First-principles data

We ran CCSD(T)//ωB97X-D3(BJ) on the gas-phase DEA reaction CuCl(OH) + e⁻ → Cu(OH)⁻ + Cl (remark: not checked against measurements) and found that its thermochemical threshold energy at 0 K is 2.03 eV.